Computed values

According to PBEsol, Ca4 Co3 Mg1 S8 (Fmm2) has a magnetic moment of 0.1 μB/atom.

At the r2SCAN level, the In6 Pt1 Sr2 (101̄0) surface (P3̄m1) (thickness t = 11.4 Å) shows a surface energy of 0.5 J/m2.

At the HSE06 level, the (001) surface of SrCaAg (C2/m) (14.5 Å film) shows a work function of 2.7 eV.

According to r2SCAN, C10 Hf1 Ta4 Ti3 V2 (Pm) has a density of 9.985 g/cm³, a mean distance to the nearest neighbour of 2.171 Å, a lattice constant a of 5.376 Å, a lattice constant b of 3.110 Å, a lattice constant c of 12.74 Å and a β of the conventional cell of 98.06 °.

According to r2SCAN, Ni2 Se1 Te2 (P1̄) has a lattice constant a of 6.299 Å, a lattice constant b of 6.472 Å, a lattice constant c of 6.528 Å, a density of 7.274 g/cm³, a mean distance to the nearest neighbour of 2.424 Å and a shortest distance between two atoms of 2.357 Å.

At the v2-sregTM level, the low-cristobalite BeF₂ (001) surface (thickness t = 5.0 Å) shows an electron affinity of 2.3 eV.

According to SevenNet-l3i5 (machine-learned potential), Te substituting for Be in B3 BeS (substitution level 1/27) has a substitution energy of 4.3 eV.

According to HSE12, the ordered Sn₀.₈Ge₀.₂Te (100) surface (I4) (thickness t = 9.8 Å) has an electron affinity of 3.4 eV.

According to r2SCAN, Au4 Ba1 In6 (P6̄m2) (remark: doubtful) has a density of states within about 0.4 eV of the Fermi level of 0.367 states/eV per atom.

At the GAM level, As substituting for Si in reidite (ZrSiO₄) (substitution level 1/4) (remark: doubtful: it includes the strain energy of another functional's geometry) shows a substitution energy of 5.8 eV.

According to r2SCAN, the As1 Ge1 W1 (010) surface (C2/m) (thickness t = 9.8 Å) has a mean distance to the nearest neighbour of 2.533 Å, a distance between the film's outermost nuclei of 8.520 Å and a shortest distance between two atoms of 2.445 Å.

At the r2SCAN level, a neutral Hg vacancy in a sheet of Hg1 Se1 (supercell of 32 atoms) shows a height between the outermost atoms of 3.882 Å, a mean outward shift of the defect site's first shell of neighbours of -0.645 Å and a largest shift of a host atom of 1.409 Å.

At the HSE06 level, As substituting for Ge in Ge3 Hf3 Zr2 (P6₃/mcm) (substitution level 1/12) shows a substitution energy of -0.5 eV.

According to PBEsol, a neutral Ir vacancy in Al3 Ir2 Ni1 Y3 (P31m) (relative to the pure elements, supercell of 27 atoms) has a formation energy of 1.8 eV.

According to MS-B86bl, a neutral Ni vacancy (next to 4 Ge and 8 Ni) in Ge1 Ni6 Ti1 (P4/mmm) (relative to the pure elements, supercell of 32 atoms) (remark: doubtful: it includes the strain energy of another functional's geometry) has a formation energy of 1.2 eV.

According to PET-OMat-S (machine-learned potential), Mo3 Nb1 W1 (I4mm) (remark: without LO-TO splitting) has a highest zone-center phonon of 249 cm-1.

According to r2SCAN-L, As1 Y1 Zr1 (P4/nmm) (remark: doubtful: it includes the strain energy of another functional's geometry) has a formation energy of -1.1 eV/atom.

According to HSE06, Si substituting for In in In2Ga2P3As (Amm2) (1 in 8) has a computed widest gap near the Fermi level of 1.256 eV and a computed gap between filled and empty levels of 0.000 eV.

At the HSEsol level, the Bi2 Mg1 Sn1 (110) surface (I4̄2d) (thickness t = 14.2 Å) shows a computed band gap of 0.6 eV.

At the r2SCAN level, Mg4NiB15 (Cm) (middle pair) shows a lattice constant a of 10.28 Å, a lattice constant b of 8.897 Å, a lattice constant c of 9.464 Å and a shortest distance between the two Ni atoms of 2.571 Å.

At the LDA (VWN) level, a two-dimensional structure of S2 Sn1 (R3̄m) (1-layer-thick film) shows a computed smallest direct gap of 1.748 eV. In the lab, bulk S2 Sn1 (CdI2 type (C6), P-3m1) shows a smallest direct gap of 2.88 eV (direct transition, optical absorption).

According to r2SCAN, the Pd2 Si1 Y1 (101̄0) surface (P6₃/mmc) (thickness t = 3.7 Å) has a density of states within about 0.2 eV of the Fermi level of 0.550 states/eV per atom.

At the r2SCAN level, Ru2Ir2Co (R3m) (remark: doubtful; without LO-TO splitting) shows a highest zone-center phonon of 257 cm-1.

At the TM level, the (11-20) surface of CaAg2S2 (P-3m1) (4.1 Å film) (remark: doubtful: it includes the strain energy of another functional's geometry) shows a surface energy of 0.7 J/m2.